Computed values

rutile GeO2 (space group P42/mnm), Pt on Ge's site, charge +1, spin 1/2, about D2h symmetry, nucleus: Ge with 6 O at 1.85 to 1.92 Å, 3.48 Å from the atom with the most spin, mean of 4 alike by DD-PBE0 on HSE06 geometries (remark: the isotropic part lacks core polarization) => ⁷³Ge isotropic HF parameter a 2.03 MHz, b(⁷³Ge) (hyperfine tensor with A∥ = a + 2b) -0.05 MHz
4H-SiC, Pt_{i} center, 4H polytype, charge -1, spin 1/2, about C1 symmetry, nucleus: Pt with 3 C at 2.01 to 2.30 Å and 5 Si at 2.13 to 2.60 Å, part of the defect, 2.13 Å from the atom with the most spin by HSE => atomic spin population (Voronoi partitioning) 0.001 electrons, l = 1 component of the spin population in the atom's PAW sphere 0.002 electrons, d contribution to the site's PAW-sphere spin magnetisation -0.002 electrons
first intermediate of Si–Ge bond scission in Si(OH)3-Ge(SiH3)3 (SiGe cluster model) by HF in water, 3 further explicit waters, etchant at 1 mol/L, associative path; at this point: adduct by B3LYP-D4/C-PCM => Si–Ge(leaving group) distance 2.410 Å, new-bond length d(Si–F) 1.753 Å, ∠(new bond, bond to LG) 89 deg
amorphous In-Zn oxide (In:Zn = 1:3), O atom (neighbours Zn at 1.89 Å (which has 4 O), In at 2.06 Å (4 O), In at 2.30 Å (6 O), Zn at 2.43 Å (5 O)), defect-free, quenched sample 7, 1 eV broadening, energy scale calibrated to ZnO's measured peak by r2SCAN with half a core hole (remark: not checked against measurements; a learned potential made the glass) => oxygen K-edge photoabsorption cross section at peak 1 of 4 1.05 Mb, peak absorption cross section at the oxygen K edge (2nd peak out of 4) 0.87 Mb, O K-edge XAS peak height (absolute cross section, 3rd of 4 peaks) 0.56 Mb, O K-edge absorption cross section at the 4th of 4 peaks 0.47 Mb
fluorinated α-Al2O3 (0001) surface with an F coverage of 10.2 nm⁻², ligand transfer F* + AlCl2(CH3) → Cl* + AlFCl(CH3), which hands Cl to a top Al atom (originally bonded to 2 O and 2 F), lateral cell area of 1.37 nm² by r2SCAN+rVV10 (remark: the starting site has a lower form) => Bader charge of the reacting F atom at the transition state -0.93 e, Bader charge of the reacting Cl atom at the transition state -0.81 e
the fifth transition state in the aqueous cleavage of the Si-O bond of SiF3-OZr(OH)3 (a cluster model of a silicate of Zr) by HF, 3 further explicit waters, etchant at 1 mol/L, associative path; at this point: Si-O breaks by B3LYP-D4/C-PCM => Si–O(leaving group) distance 2.739 Å, absolute value of the imaginary frequency 84 cm⁻¹
hydroxylated wurtzite ZnO(10-10) with 3.0 on-top OH, 3.0 μ-OH and 3.0 H2O per square nanometre, F atom (in F5W; bonded to W; accepting an H bond from O; one of 4 alike) of the adsorbed product of the step O-H* + WF6 → O-WF5* + HF, adsorbed at a surface density of 0.75 × 10¹⁴ per cm² by HSE06 ΔSCF on r2SCAN+rVV10 geometries (remark: its lab check passed, but had no case like this; the product may have lower forms; less sure, as electrons probably drifted into a level that the hole pulls down) => F 1s core ionization energy (relative to the vacuum level of the surface with no adsorbate, calibrated using one experimental peak) 690.83 eV
β-Si3N4(0001) with surface group densities of 6.0 nm⁻² for OH and 6.0 nm⁻² for NH, etch step (*N)2(*NH)SiF + HF(g) + NH3(g) → (*N)(*NH)SiF2 + *NH + NH3(g) (HF breaking the Si-N back bond (to *N), with NH3 as the proton's relay), periodic slab with a lateral area of 1.50 nm² by transition-state theory on RPBE//r2SCAN+rVV10 (remark: r2SCAN+rVV10 missed its lab check on barriers; a proton is already shared or passed in the adsorbed state; the products lie above the transition state; the surface is metastable, as it has a lower form) => log10 of the rate constant in s⁻¹ for passage from the adsorbed state through the TS at 25 °C -8.7, log10 of the rate constant in s⁻¹ for passage from the adsorbed state through the TS at 250 °C 0.8, log10 of the rate constant in s⁻¹ for passage from the adsorbed state through the TS at 600 °C 5.9
Al(CH3)2Cl + BBr3 → Al(CH3)BrCl + BBr2CH3 (gas-phase ligand exchange) by ωB97X-D3(BJ) => Δ_rS(298 K, 1 bar) 9.9 J/(mol K), ZPE correction to ΔH_rxn 5.2 kJ mol⁻¹
ZrSiO4 (space group I41/amd), P on Si's site next to a vacancy of Zr, charge 0, spin 1/2, about C1 symmetry, nucleus: O with 1 Si at 1.70 Å and 1 Zr at 2.38 Å, with the most spin by PBEsol on HSE06 geometries (remark: this charge is never the stable one) => isotropic part of the ¹⁷O hyperfine tensor -18.1 MHz, anisotropic ¹⁷O hyperfine coupling constant b (A∥ = a + 2b) -93.9 MHz, electric quadrupole interaction constant eQV_zz/h of O-17 -9.82 MHz, atomic spin population (Voronoi partitioning) 0.646 electrons
SiO2(101) (α-cristobalite, 4.9 single silanols/nm²), band of the antisymmetric Si-O stretch of O bonded to two Si and Y (one mode per cell) at the reacting site before the step Y-O-H* + HfCl4 → Y-O-HfCl3* + HCl (earlier: YCp3 binds at O-H and loses Cp as CpH, then H2O replaces the grafted group's Cp with OH, releasing CpH (twice)), lateral cell size 1.6 nm² by r2SCAN+rVV10 (remark: such values missed their lab check in r2SCAN+rVV10; one OH had gained or lost an atom beforehand, which the equation doesn't show; noisy force constants) => harmonic frequency ω 1057 cm⁻¹, harmonic band position after H → D exchange 1055 cm⁻¹
Si, S_{Si}-Sb_{Si} pair, defect charge +1, point group C3v by r²SCAN => ⟨d(S–Si)⟩ (defect S, 3 neighbors, 64-site cell, 1 k-point) 2.289 Å, total magnetic moment (spin contribution) 0 Bohr magnetons
amorphous In2O3 (a-In2O3), O atom (bonded to 4 In at 2.07 to 2.28 Å) (the lower in coupling of 2 such), quenched sample no. 6, free of defects by r²SCAN (remark: such values missed their lab check; a learned potential made the glass) => ¹⁷O quadrupole coupling constant (C_Q) -2.22 MHz, η_Q 0.64
bare W(100) surface, one impact of a neutral 25 eV He atom, incidence ⊥ surface, top-layer W 1.63 Å off the incident axis, another W 1.06 Å off it at depth 1.5 Å, slab T = 0 K, depth from the top host atom (+ below, − above) by r2SCAN molecular dynamics (remark: one trajectory, not a mean) => potential energy change at 12.2 fs 9.56 eV, potential energy change at 14.7 fs 9.13 eV, potential energy change at 26.1 fs 22.36 eV, potential energy change at 56.6 fs 10.56 eV, potential energy change at 114 fs 14.01 eV, potential energy change at 215 fs 13.58 eV
a Si dangling bond (backed by one Ge, one O and one Si) near the interface of SiO2 on Si0.5Ge0.5(001) strained to Si, 0.7 Å into the Si0.5Ge0.5 from interface 2, total charge 0, reaction: Si• + HF → Si-F + H by HSE (remark: one path at one site in one model; the released atom ends up bonded, not free; an end point may not be fully relaxed; the path dips below its start; the path dips below its end; not checked against measurements) => total-energy change from initial to final state -0.86 eV
insertion Ta(CH3)3Cl2(g) + GeH2(g) → Ta(GeH2Cl)(CH3)3Cl(g) by ωB97M-V//ωB97X-D3(BJ) (remark: this method missed its lab check on transition metals' reaction enthalpies; the bond is only partly broken in the product) => Δ_rH(298 K) -100.8 kJ mol⁻¹, Δ_rG(100 °C, 1 bar) -31.9 kJ mol⁻¹, Δ_rG(200 °C, 1 bar) -14.3 kJ mol⁻¹, Δ_rG(300 °C, 1 bar) 3.1 kJ mol⁻¹, Δ_rG(400 °C, 1 bar) 20.2 kJ mol⁻¹
GaN, Li_{Ga}-O_{N} pair, charge +1, spin 1, about C1 symmetry, nucleus: N with 3 Ga at 1.95 Å and 1 Li at 2.31 Å, with the most spin, mean of 2 alike by r2SCAN on HSE06 geometries (remark: in a test radical the isotropic part was over 25% off the all-electron value) => isotropic hyperfine parameter A_iso of ¹⁴N 21.2 MHz, nitrogen-14 anisotropic hyperfine parameter (A∥ − a)/2 14.8 MHz
gaseous SiHFBr2, name: dibromofluorosilane by G0W0@ωB97X-D3(BJ)//ωB97X-D3(BJ) => BE of occupied level 7 (levels counted from the highest, degeneracies grouped) 16.7 eV, BE of occupied level 8 (levels counted from the highest, degeneracies grouped) 16.8 eV, BE of occupied level 9 (levels counted from the highest, degeneracies grouped) 19.3 eV
the reaction SiH3CH3* → SiH2CH3* + H* on Ni/Si-terminated NiSi(111) precovered with 0.6 iPr-dad per nm², 1.54 nm² cell, iPr-dad: 1,4-diisopropyl-1,4-diazabutadiene by rev-vdW-DF2 (remark: the saddle is mainly another motion than the bond's breaking) => Si-H bond length in the transition state (breaking bond) 1.57 Å, abs(ν_imag) at the TS, rigid slab 58 cm⁻¹, q_ads(TS), net Bader charge 0.01 e, ΔZPE‡ (forward) 0.00 eV
clean GaAs(110), neutral B atom on Ga's site, 1.35 nm² cell by r2SCAN+rVV10 => average bond length between B in the outermost atomic layer and its host neighbors 2.06 Å, average bond length between B in the second atomic layer and its host neighbors 2.15 Å, bond length averaged over all bonds from a third-atomic-layer B atom to the host lattice 2.16 Å, average B–host bond length in the fourth layer 2.17 Å, average B–host bond length for B in the sixth atomic layer 2.17 Å
CaF2 (space group Fm-3m), interstitial Ga, in the lowest form on its migration path by GGA-PBEsol (remark: depends on the cell's size; not checked against measurements) => trace of the relaxation volume tensor for q = +3, E_F at the VBM 32.7 Å3, relaxation volume ΔV_rel of the +3 charge state, Fermi energy at the conduction band edge 65.2 Å3
a shorted capacitor of polar (Pca21) Hf0.5Zr0.5O2 (001) between Ti-ended TiN(111) electrodes, 8 cation planes thick, ordered alloy, rock-salt TiN strained to fit the film, abrupt single-domain model, polarization counted from cubic fluorite, with 1/2 O added and 1/2 H added for each outermost cation at its top interface, polarized away from the top interface by RPBE on r2SCAN+rVV10 geometries (remark: the same calculation in HSE06 missed its lab check; the film became distorted at an interface) => Φ_n (P pointing away from the interface) 0.69 eV, electron Schottky barrier height with polarization pointing toward the interface 0.29 eV, hole injection barrier at the electrode from which the polarization points away 3.43 eV, hole Schottky barrier height with polarization pointing toward the interface 3.84 eV
diffusion of the substitutional Sn–Ni-vacancy pair along the Σ3 (112)[1-10] STGB of CsCl-type NiAl by r²SCAN (remark: not checked against measurements) => segregation energy relative to the same defect in bulk NiAl (negative = favourable) -1.30 eV
a-InGaZnO4 (cooling rate 3 K/ps), Ga atom (neighbours O at 1.79, 1.84 and 1.84 Å; nearest metal Ga at 3.01 Å; 2.02 Å from the defect) with the most spin in its sphere at an O vacancy holding one H (charge 0; as H on metal; the missing O was bonded to 1 In, 1 Ga and 2 Zn; nearest metals Ga at 2.0 Å, In at 2.1 Å, Zn at 2.1 Å, Ga at 2.9 Å and Zn at 3.3 Å) by r²SCAN (remark: a learned potential made the glass; this form is never the stable one in HSE06) => s-like net spin within the atom's PAW radius 0.065 electrons, p contribution to the atom's net spin in its projector augmented-wave (PAW) sphere 0.089 electrons, l = 2 spin population in the atom's PAW augmentation sphere 0.010 electrons